Computed values

## adsorbate-free Ru(0001), surface Ru atom (bonded to H and 9 Ru, and to C of the adsorbate; level with the adsorbate-free surface's top heavy atom) beside intact adsorbed CpH, coverage = 0.99/nm2
r2SCAN ΔSCF on r2SCAN+rVV10 geometries results
remark: its lab check passed, but had no case like this
core-level Ru 3d5/2 binding energy (from the Fermi level, calibrated to one measured line): 279.71 eV
core-level Ru 3d5/2 binding-energy shift (relative to the substrate's own line): -0.29 eV
initial-state part of the Ru 3d5/2 shift (relative to the substrate's own line): -0.24 eV
final-state (screening) part of the Ru 3d5/2 shift (relative to the substrate's own line): -0.05 eV

## Y/H co-substituted polar orthorhombic HfO2, Y at 6.25% of the cation sublattice and H at 3.12% of the anion sublattice, stress-free, single Hf30Y2O62H2 special quasirandom structure, collective polarization reversal through the Pbcm intermediate with oxygen crossing the cation planes
DFT-r2SCAN results
remark: the same calculation in r2SCAN+rVV10 missed its lab check; real films switch at far lower fields
intrinsic coercive field from the path's steepest slope (forward): 17.5 MV/cm
intrinsic coercive field from the path's steepest slope (backward): 17.6 MV/cm

## free-standing (01-11) film of 6 cation layers cut from hexagonal (P-3m1) La2O3, indexed with a = 3.9 Å, b = 3.9 Å, c = 6.1 Å, clean slab biaxially strained by +2%
r2SCAN+rVV10 results
remark: not checked against measurements
mean bond length of O bound to 3 cations (at the surface): 2.47 Å
mean Bader charge of O bound to 3 cations (at the surface): -1.41 e
mean bond length of O bound to 4 cations (at the surface): 2.36 Å
mean Bader charge of O bound to 4 cations (at the surface): -1.35 e

## CO2* → CO* + O* on a NiSi(111) slab (Ni/Si-terminated) with a preadsorbed CO coverage of 8.6 nm⁻², in-plane cell area 1.16 nm²
optB88-vdW//rev-vdW-DF2 results
remark: the same calculation in rev-vdW-DF2 missed its lab check on clean surfaces' barriers; the layer rearranges into a higher form than its reference, and a lower one may exist; the surface itself rearranges
reverse activation barrier from the separately adsorbed products: 0.72 eV

## Sb-doped Zn2SnO4 (P4122) with 3.12% of the Zn sites substituted (7.7×10²⁰ cm⁻³), ordered array of neutral impurities, 4 nearest-neighbor O, pure host's r2SCAN lattice, local symmetry 2, spin-orbit coupling neglected
DFT-r2SCAN results
remark: not checked against measurements
dopant scattering potential for electrons (rms matrix element times cell volume, between states 0.63 Å⁻¹ apart and 1.11 eV from the band edge): 200 eV Å³

## a-In–Ga–Zn–O with cation ratio In:Ga:Zn = 3:1:2, O atom (neighbours In at 2.06 Å (which has 6 O), Zn at 2.12 Å (5 O), Zn at 2.17 Å (5 O), In at 2.19 Å (4 O); H at 2.17 Å; 2.17 Å from the defect) at an O vacancy with one H 2.3 Å away (charge -1; as H on metal; the missing O was bonded to 3 In and 1 Ga; the metals nearest to the vacant site are Ga at 1.8 Å, In at 2.1 Å, In at 2.3 Å, In at 2.7 Å and Zn at 3.0 Å)
LAK on r2SCAN geometries results
remark: such values missed their lab check; a learned potential made the glass; the structure isn't a minimum in HSE06; it may ionize in a larger cell; metals trap two of the electrons, and in HSE06 such forms are almost never as stable as charge +1; the sign means little, as η is near 1
quadrupole coupling C_Q of ¹⁷O: 2.85 MHz
field-gradient asymmetry η: 0.95

## m-HfO2, Ca_Hf–Nb_Hf pair, charge 0, spin 1/2, about C1 symmetry, nucleus: Nb with 7 O at 1.86 to 2.32 Å, part of the defect, 3.73 Å from the atom with the most spin
DD-PBE0 on HSE06 geometries results
remark: transition-metal guests' couplings missed their lab check; this charge is never the stable one
isotropic ⁹³Nb hyperfine coupling a: -0.90 MHz
axial ⁹³Nb hyperfine coupling b (A∥ = a + 2b): -0.23 MHz

## monoclinic O2Zr, Ge_Zr–Sr_Zr pair, charge -1, spin 1/2, about C1 symmetry, nucleus: Zr with 7 O at 2.07 to 2.21 Å, 2.16 Å from the atom with the most spin
DFT-HSE06 results
remark: this charge is never the stable one; the isotropic part lacks core polarization
axial ⁹¹Zr hyperfine coupling b (A∥ = a + 2b): 0.31 MHz

## beta-Ga2O3 (space group C2/m), Ca on Ga's site next to a vacancy of Ga, on the Ga site with 4 O neighbours at a mean 1.84 Å and the Ga site with 6 O neighbours at a mean 2.00 Å, net spin 1 μB at charge +1 and 2 μB at charge 0
DFT-r2SCAN results
remark: the same atoms are lower as another defect; the spin is unsure; may be a broken-symmetry spin state; such values missed their lab check
effective phonon energy (charge +1, along the +1/0 configuration coordinate): 28 meV
relaxation energy (charge 0, from the geometry of charge +1): 0.93 eV
Huang Rhys factor (charge 0, from the geometry of charge +1): 25
effective phonon energy (charge 0, along the +1/0 configuration coordinate): 30 meV

## alpha-Al2O3 (space group R-3c, No. 167), Ca_Al–Si_Al pair, charge -1, spin 1/2, about C1 symmetry, nucleus: O with 3 Al at 1.79 to 1.93 Å, 2.29 Å from the atom with the most spin
DFT-HSE06 results
remark: this charge is never the stable one
net p spin on the atom (in its PAW sphere): 0.070 electrons

## tungsten silicide (WSi2) (space group I4/mmm, No. 139), F bound to the Si vacancy, F neighboring 1 W and 4 Si, vacancy creation included, reference states: F2(g) for added F, elemental silicon for removed Si
r2SCAN+rVV10 on rescaled r2SCAN geometries results
remark: not checked against measurements; vacancy energies converge slowly with the cell's size in this crystal
solution energy (without zero-point energy): 0.51 eV
solution energy (with zero-point energy from r2SCAN): 0.52 eV

## P on In's site near the interface of Al2O3 on In-terminated InP(001), 3.0 Å into the InP from interface 1, the upper cation-terminated (001) face of InP against Al2O3, at a site bonded to 4 P, Fermi level at the VBM of InP, against black P and tetragonal In
DFT-HSE06 results
remark: one site in one model; includes a wider rearrangement of the stack; a hybrid's energy for a metal is a doubtful reference; not checked against measurements
formation energy (charge +2): 0.92 eV